{"compound": "2H-SiC", "system": "(11-20) facet, 9.2 Å thick hydrogen-passivated film", "method": "HSE06@PBE", "calculated bandgap [eV]": 3.81, "experiment": "bulk SiC (2H, P63mc): band gap = 3.3 eV (indirect)"}